Computed values

Calculations on an O atom (bonded to 2 In and 1 Ga at 1.81 to 2.10 Å) in amorphous InGaZnO4 of low density (4.75 g/cm³) (defect-free, quenched sample 6) with LAK on r2SCAN geometries (remark: such values missed their lab check; a learned potential made the glass) yield a quadrupole coupling C_Q of ¹⁷O of 3.97 MHz.